When disilicon dinitride oxide (Si2N2O) [Cmc21] (sinoite structure, axes c < b < a, shear on (001) along [110], other stresses relaxed) is calculated with r²SCAN, the Si-N bond length (most elongated bond of this type) under a shear strain of 17.5% is 1.749 Å, the Si-N bond length (most elongated bond of this type) under a shear strain of 21% is 1.759 Å, the Si-N bond length (most elongated bond of this type) under a shear strain of 24.5% is 1.769 Å, the Si-N bond length (most elongated bond of this type) under a shear strain of 26.2% is 1.774 Å, the Si-N bond length (most elongated bond of this type) under a shear strain of 28% is 1.780 Å and the Si-N bond length (most elongated bond of this type) under a shear strain of 28.9% is 1.785 Å.